Calculated properties

When In2Pd2Sc in #164 is calculated with DFT-r2SCAN, the states at the Fermi level per eV per atom of its element (Sc 3d) is 0.50, the states at the Fermi level per eV per atom of its element (Pd 4d) is 0.12, the states at the Fermi level per eV per atom of its element (In 5s) is 0.029 and the states at the Fermi level per eV per atom of its element (In 5p) is 0.33.
We ran DFT-r2SCAN on Ga4Pt7Y3 in #12 and found that its states at the Fermi level per eV per atom of its element (Y 4d) is 0.51, its states at the Fermi level per eV per atom of its element (Pt 5d) is 0.22, its states at the Fermi level per eV per atom of its element (Ga 4s) is 0.033 and its states at the Fermi level per eV per atom of its element (Ga 4p) is 0.38.
When Au6ScY2 in #12 is calculated with DFT-r2SCAN, the states at the Fermi level per eV per atom of its element (Y 4d) is 0.87, the states at the Fermi level per eV per atom of its element (Sc 3d) is 0.75 and the states at the Fermi level per eV per atom of its element (Au 5d) is 0.059.
We ran DFT-r2SCAN on Sc8C3NSe3 in R-3m and found that its states at the Fermi level per eV per atom of its element (Sc 3d) is 0.53, its states at the Fermi level per eV per atom of its element (C 2p) is 0.052, its states at the Fermi level per eV per atom of its element (N 2p) is 0.027 and its states at the Fermi level per eV per atom of its element (Se 4p) is 0.057.
When Co2S3 in #163 is calculated with DFT-r2SCAN, the states at the Fermi level per eV per atom of its element (Co 3d) is 0.35 and the states at the Fermi level per eV per atom of its element (S 3p) is 0.26.
When PdRhV2 in #123 is calculated with DFT-r2SCAN, the states at the Fermi level per eV per atom of its element (V 3d) is 1.10, the states at the Fermi level per eV per atom of its element (Rh 4d) is 0.42 and the states at the Fermi level per eV per atom of its element (Pd 4d) is 0.21.
When Pt7Ti3 in #12 is calculated with DFT-r2SCAN, the states at the Fermi level per eV per atom of its element (Ti 3d) is 0.84 and the states at the Fermi level per eV per atom of its element (Pt 5d) is 0.18.
When Cu3MgCa3 in #63 is calculated with DFT-r2SCAN, the states at the Fermi level per eV per atom of its element (Ca 3d) is 0.52 and the states at the Fermi level per eV per atom of its element (Cu 3d) is 0.066.